the reaction MoOCl4(g) + CO(g) → Mo(s) + CO2(g) + 2 Cl2(g) was studied in rev-vdW-DF2 (remark: this method missed its lab check, putting depositions too far uphill), where its ΔE_rxn (electronic) equals 3.47 eV, its reaction free energy at 200 °C with each gas at 1 bar equals 2.99 eV, its reaction free energy at 300 °C with each gas at 1 bar equals 2.89 eV and its reaction free energy at 400 °C with each gas at 1 bar equals 2.79 eV.

the reaction Mo((CH3)3CN)2(N(CH3)2)2(g) + 2 SiH3N(CH3)2(g) → MoSi2(s) + 2 CH3C(CH2)CH3(g) + 4 CH3NCH2(g) + 6 H2(g) + N2(g) was studied in optB88-vdW//rev-vdW-DF2 (remark: this method missed its lab check, putting depositions too far uphill), where its ΔE_rxn (electronic) equals 5.62 eV, its reaction free energy at 200 °C with each gas at 1 bar equals -2.06 eV, its reaction free energy at 300 °C with each gas at 1 bar equals -3.41 eV and its reaction free energy at 400 °C with each gas at 1 bar equals -4.76 eV.

Within r2SCAN+rVV10//rev-vdW-DF2, the reaction IrF6(g) + 4 Al(CH3)3(g) → IrAl(s) + 3 Al(CH3)F2(g) + 9 CH3(g) (remark: this method missed its lab check, putting depositions too far uphill) is found to have a ΔE_rxn (electronic) of -1.62 eV, a reaction free energy at 200 °C with each gas at 1 bar of -7.04 eV, a reaction free energy at 300 °C with each gas at 1 bar of -8.01 eV and a reaction free energy at 400 °C with each gas at 1 bar of -8.96 eV.

Within optB88-vdW//rev-vdW-DF2, the reaction 4 Rh(s) + Si2H6(g) → 2 Rh2Si(s) + 3 H2(g) (remark: not checked against measurements) is found to have a ΔE_rxn (electronic) of -4.33 eV, a reaction free energy at 200 °C with each gas at 1 bar of -5.35 eV, a reaction free energy at 300 °C with each gas at 1 bar of -5.54 eV and a reaction free energy at 400 °C with each gas at 1 bar of -5.74 eV.

the reaction Ru(tmm)(CO)3(g) + SiCl4(g) → Ru(s) + SiCl2(g) + 2 C2H2(g) + 3 CO(g) + 2 HCl(g) (tmm: trimethylenemethane) was studied in rev-vdW-DF2 (remark: this method missed its lab check, putting depositions too far uphill), where its ΔE_rxn (electronic) equals 9.95 eV, its reaction free energy at 200 °C with each gas at 1 bar equals 4.92 eV, its reaction free energy at 300 °C with each gas at 1 bar equals 3.99 eV and its reaction free energy at 400 °C with each gas at 1 bar equals 3.07 eV.

the reaction RhCp(CO)2(g) + 5/2 N2O(g) → Rh(s) + 3/4 CpH(g) + CO2(g) + 9/4 CO(g) + 5/2 N2(g) + 1/4 H2O(g) was studied in RPBE//rev-vdW-DF2 (remark: this method missed its lab check, putting depositions too far uphill), where its ΔE_rxn (electronic) equals -4.47 eV, its reaction free energy at 200 °C with each gas at 1 bar equals -6.96 eV, its reaction free energy at 300 °C with each gas at 1 bar equals -7.43 eV and its reaction free energy at 400 °C with each gas at 1 bar equals -7.90 eV.

the reaction Ru(C6H6)(chd)(g) + 1/3 Si3H8(g) → RuSi(s) + 2 C6H6(g) + 7/3 H2(g) (chd: 1,3-cyclohexadiene) was studied in RPBE//rev-vdW-DF2 (remark: this method missed its lab check, putting depositions too far uphill), where its ΔE_rxn (electronic) equals -2.61 eV, its reaction free energy at 200 °C with each gas at 1 bar equals -4.63 eV, its reaction free energy at 300 °C with each gas at 1 bar equals -4.99 eV and its reaction free energy at 400 °C with each gas at 1 bar equals -5.35 eV.

Within rev-vdW-DF2, the reaction Rh(C2H4)2Cp(g) → Rh(s) + 23/4 C(s) + 13/4 CH4(g) (remark: this method missed its lab check, putting depositions too far uphill) is found to have a ΔE_rxn (electronic) of -4.73 eV, a reaction free energy at 200 °C with each gas at 1 bar of -6.01 eV, a reaction free energy at 300 °C with each gas at 1 bar of -6.25 eV and a reaction free energy at 400 °C with each gas at 1 bar of -6.48 eV.

Within rev-vdW-DF2, the reaction Co(iPr-amd)2(g) + Si2H6(g) → CoSi2(s) + 2 CH3CCH(g) + 4 CH3CN(g) + C2H4(g) + 8 H2(g) (iPr-amd: N,N'-diisopropylacetamidinate) (remark: this method missed its lab check, putting depositions too far uphill) is found to have a ΔE_rxn (electronic) of 8.48 eV, a reaction free energy at 200 °C with each gas at 1 bar of -2.26 eV, a reaction free energy at 300 °C with each gas at 1 bar of -4.12 eV and a reaction free energy at 400 °C with each gas at 1 bar of -5.99 eV.

Within rev-vdW-DF2, the reaction Ir(MeCp)(cod)(g) + 75/4 O2(g) → Ir(s) + 14 CO2(g) + 19/2 H2O(g) (cod: 1,5-cyclooctadiene) (remark: this method missed its lab check, putting depositions too far uphill) is found to have a ΔE_rxn (electronic) of -77.97 eV, a reaction free energy at 200 °C with each gas at 1 bar of -79.97 eV, a reaction free energy at 300 °C with each gas at 1 bar of -80.48 eV and a reaction free energy at 400 °C with each gas at 1 bar of -81.00 eV.

Within optB88-vdW//rev-vdW-DF2, the reaction TaBr5(g) + 9 SiH2I2(g) → TaSi2(s) + 9/2 SiI4(g) + 5/2 SiBr2(g) + 9 H2(g) (remark: this method missed its lab check, putting depositions too far uphill) is found to have a ΔE_rxn (electronic) of 2.20 eV, a reaction free energy at 200 °C with each gas at 1 bar of -0.87 eV, a reaction free energy at 300 °C with each gas at 1 bar of -1.43 eV and a reaction free energy at 400 °C with each gas at 1 bar of -2.01 eV.

the reaction 10/3 RhAl(s) + [RhCl(CO)2]2(g) → 4/3 Al2O3(s) + 16/3 Rh(s) + 4 C(s) + 1/3 [AlCl3]2(g) was studied in optB88-vdW//rev-vdW-DF2 (remark: this method missed its lab check, putting depositions too far uphill), where its ΔE_rxn (electronic) equals -11.57 eV, its reaction free energy at 200 °C with each gas at 1 bar equals -10.01 eV, its reaction free energy at 300 °C with each gas at 1 bar equals -9.70 eV and its reaction free energy at 400 °C with each gas at 1 bar equals -9.39 eV.